Computed values

According to r²SCAN+D3(BJ), Sb2Ga2STe5 (space group Cm) has a Te–neighbour distance averaged over the 2 closest atoms of 2.823 Å.
According to HSE06 hybrid DFT, ordered Al2Te0.5S2.5 (space group Imm2) has a Te–neighbour distance averaged over the 2 closest atoms of 2.551 Å.
At the rev-vdW-DF2 level, Ge4Te3SSe4 (space group P1) shows a Te–neighbour distance averaged over the 2 closest atoms of 2.620 Å.
According to r2SCAN meta-GGA, Ag4B4TeSSe6 (space group P1) has a Te–neighbour distance averaged over the 2 closest atoms of 2.327 Å.